Simulation summary

With DFT-r2SCAN, we obtain for a sheet of MoTe2 (two layers, turned 180°, Te over a hollow) an electron affinity of 3.85 eV.